{"formula": "Al3B5N6P2", "sg": "No. 156", "xc": "rVV10", "remark": "doubtful: the gap is so narrow that the bands may be inverted", "electron effective mass [m₀]": 0.07}